With optPBE-vdW, we obtain for SrCuPtSn2 intermetallic in I-4m2 a calculated band gap of 0.00 eV.